r2SCAN gives HfZr2C3 in C2/m, no. 12 a stiffness coefficient c46 of 8.3 GPa.